Mo4W5 (P-3m1, No. 164) by LDA (VWN) -> density of states within about 0.2 eV of the Fermi energy 0.526 states/eV per atom
CdHg3Zn4Se8 (P3m1, No. 156) by LDA -> calculated energy band gap 0.00 eV
H6SeSBr2 (R3m, No. 160), biaxial ε∥ = +1%, (0001) plane by r2SCAN+D3(BJ) (remark: doubtful: it relaxed to a cell whose proportions differ from the given one's by over 8%) -> atomic volume 15.6 Å³ per atom
MoIr8 (I4/mmm, No. 139) by PBEsol -> single-crystal elastic constant C33 619.1 GPa, single-crystal elastic constant C44 284.1 GPa, VRH Poisson's ratio 0.239, polycrystalline longitudinal sound velocity 5.700 km/s, transverse sound velocity vt of the polycrystalline aggregate 3.337 km/s, Debye characteristic temperature from elastic data 455.6 K
Hf2TaV3C4 (P-3m1), on the lattice of Ti2TaV3C4 by optB88-vdW+SOC -> density of states within about 0.2 eV of the Fermi energy 0.485 states/eV per atom, largest on-site spin moment 0.690 Bohr magnetons, maximum absolute m_orb over all atomic sites 0.002 Bohr magnetons
MgCu2O3 (Pmmn), +0.5% uniaxial strain along [100] by PET-OMAD-S (machine-learned potential) -> strain energy Es 0.180 meV atom⁻¹, uniaxial tensile stress (negative in compression) 1.177 GPa
CdMgSeTe (R3m, No. 160) by PBEsol (remark: doubtful) -> ε(0) 9.4
LuZn2 (P6/mmm, No. 191) by r2SCAN -> density of states within about 0.2 eV of the Fermi energy 0.486 states/eV per atom, Fermi velocity averaged over the Fermi surface 6.803 10⁵ m/s